Computed values

[r2SCAN+rVV10] Mg₂HgTe₃ (Cc): G = 13 GPa, Young's modulus E = 35 GPa